[HSE06+D3(BJ)] NbSnS2Se2 [P-3m1], (0001) biaxial strain, ε = +1.2%: density of electronic states g(E) within roughly 0.2 eV on either side of the Fermi level = 0.301 states/eV per atom, strain-induced change in total energy = 3.376 meV per atom, mean in-plane normal stress in the tension-positive convention = 2.113 GPa
[DFT (PBEsol)] C15b MgCu4Sn, (001) plane strained biaxially by +2%, remaining dimensions unchanged: density of electronic states g(E) within roughly 0.2 eV on either side of the Fermi level = 0.158 states/eV per atom, strain-induced change in total energy = 8.897 meV per atom, mean in-plane normal stress in the tension-positive convention = 4.795 GPa